- interstitial F at the metastable form of the coincidence interface of C54 TiSi2(001) with N-terminated TiN(111), interfacial area of 1.38 nm² per solute, 7:19 surface-cell matching, rotated 4.2°, strains of -3.1% and -3.6% applied to TiN, a the shortest and c the longest lattice axis: PBEsol (remark: not checked against measurements; an idealized interface, with no sites tried inside the TiN; the clean interface may be only metastable) segregation energy from an interstitial site in bulk TiSi2 (negative if bound) (most stable site) -3.02 eV